First-principles data

The reaction HfCl4 → HfCl3* + Cl* on amorphous MoO₃ with 4.1 × 10¹⁴ OH/cm² (model of Mo native oxide) (supercell area of 1.46 nm²) was studied in HSE06-D3(BJ)//r2SCAN+rVV10 (remark: r2SCAN+rVV10 missed its lab check on barriers; from a constrained structure, not a true saddle; one patch of a glass that a learned potential made), where its activation energy Ea referenced to the adsorbed state equals 0.58 eV and its transition-state energy referenced to the reactants at infinite separation equals -0.52 eV. Within RPBE//r2SCAN+rVV10, the reaction H* + H* → H2(g) (recombinative desorption) at the two atoms of one dimer (Ge-H and Ge-H) on H-covered Si(001)-2×1, with its top two layers of Ge (surface supercell of 2.36 nm²) (remark: r2SCAN+rVV10 missed its lab check on barriers; a higher saddle may lie on the way; a lower path may exist; other bonds change too; the surface rearranged as it relaxed) is found to have an activation energy barrier (Ea) of 2.04 eV and a ΔE‡_rev (adsorbed products) of 1.16 eV. Within HSE06-D3(BJ)//r2SCAN+rVV10, the reaction O-Mg(C5H5)* + H2O → O-Mg(OH)* + CpH (co-reactant's ligand exchange; following O-H* + MgCp2 → O-Mg(C5H5)* + CpH; the grafted Mg is bonded to one O and two OH of the surface) on hydroxylated MgO(111) (bridging OH coverage 13.1 nm⁻²) (surface supercell of 0.91 nm²) (remark: r2SCAN+rVV10 missed its lab check on barriers; a lower path may exist) is found to have an Ea (relative to the adsorbed state) of 1.08 eV, an apparent barrier referenced to separated reactants of 0.34 eV, a ΔE‡_rev (adsorbed products) of 0.28 eV and an energetic span of the reaction path, desorption included (largest rise from any state to a later one) of 1.20 eV. Within r2SCAN+rVV10, the reaction SiMe3(NMe2) → SiC4H12N* + CH3* (SiMe3(NMe2) = (dimethylamino)trimethylsilane) on bare molybdenum(110) (supercell area of 1.12 nm²) (remark: this method missed its lab check on barriers) is found to have an activation energy Ea referenced to the adsorbed state of 0.48 eV and a transition-state energy referenced to the reactants at infinite separation of -0.85 eV. Within rev-vdW-DF2//r2SCAN+rVV10, the reaction HfCl4 → HfCl3* + Cl* (dissociative adsorption) on bare Cu(111) (0.88 nm² cell) (remark: r2SCAN+rVV10 missed its lab check on barriers) is found to have an Ea (relative to the adsorbed state) of 0.09 eV, an apparent barrier referenced to separated reactants of -0.63 eV, a reverse barrier of 0.04 eV and an energetic span δE, max(Ej − Ei) with state j after state i of 0.09 eV. The reaction GaH(g) + H* → GaH2* (insertion in a surface bond) at a surface Ga atom on GaN(0001) with adsorbed H (H coverage of 3/4 monolayer, surface supercell of 1.05 nm²) was studied in rev-vdW-DF2//r2SCAN+rVV10 (remark: not checked against measurements), where its Ea (relative to the adsorbed state) equals 1.70 eV, its apparent barrier referenced to separated reactants equals -0.70 eV and its reverse barrier equals 1.40 eV. Within r2SCAN on r2SCAN+rVV10 geometries, the reaction Si-C + NH3 → Si-NH2 + H-C of one molecule with one Si-C bond in amorphous SiOCN with 11 at.% H (Si₄₀O₄₀N₁₈C₁₀H₁₄ model) (mean of representative bonds, n = 3) (remark: barely checked against measurements; the glass is a bond-switching model; probably about 0.2 eV too low, to judge by coupled cluster on molecules; at some sites it includes the molecule's move from another atom, where it may react more easily) is found to have a barrier height from the molecule's lowest-energy configuration adjacent to the bond of 2.64 eV. The etch step *AgCl + *Cl → AgCl2(g) (the Ag is an adatom, and takes Cl from the terrace) on Ag(111) with a terrace Cl coverage of 0.9 nm⁻² (cell area 1.15 nm²) was studied in r2SCAN+rVV10 (remark: not checked against measurements; the saddle may be that of another motion), where its forward activation energy equals 0.06 eV and its barrier for the reverse step, starting from the adsorbed products equals 0.06 eV.